Simulation summary

cubic Cs2LiSbCl6 (space group Fm-3m) was studied in DFT-PBEsol, where its Poisson's ratio (Hill) equals 0.276, its longitudinal sound velocity vl (polycrystalline) equals 3.337 km/s, its shear sound speed (polycrystalline) equals 1.858 km/s and its Debye temperature (elastic) equals 202.7 K.

Within DFT-r2SCAN, cubic Ti3NbN (space group Pm-3m) is found to have a Poisson's ratio (Hill) of 0.293, a longitudinal sound velocity vl (polycrystalline) of 7.193 km/s, a shear sound speed (polycrystalline) of 3.892 km/s and a Debye temperature (elastic) of 529.9 K.

L12 AgCu3 (space group Pm-3m) was studied in WC, where its Poisson's ratio (Hill) equals 0.355, its longitudinal sound velocity vl (polycrystalline) equals 4.784 km/s, its shear sound speed (polycrystalline) equals 2.268 km/s and its Debye temperature (elastic) equals 325.0 K.

KBaBi (space group F-43m) was studied in DFT-HSE06, where its Poisson's ratio (Hill) equals 0.279, its longitudinal sound velocity vl (polycrystalline) equals 2.670 km/s, its shear sound speed (polycrystalline) equals 1.478 km/s and its Debye temperature (elastic) equals 134.0 K.